First-principles data

GGA-PBEsol predicts that orthorhombic Rb2SnSb2 (space group Ibam) has a hole eff. mass (directional harmonic avg.) of 0.821 mₑ, a G_VRH of 5.03 GPa, a polycrystalline Young's modulus (Hill) of 13.58 GPa, a polycrystalline Poisson's ratio ν (Hill average) of 0.350 and a longitudinal sound velocity v_l (polycrystalline) of 2.285 km/s.

GGA-PBEsol gives tetragonal CsAg2PS4 (space group I-42m) a hole eff. mass (directional harmonic avg.) of 0.680 mₑ, a second-order elastic constant C11 of 62.51 GPa, a second-order elastic constant C12 of 66.17 GPa, a second-order elastic constant C13 of 31.06 GPa and a second-order elastic constant C33 of 48.13 GPa.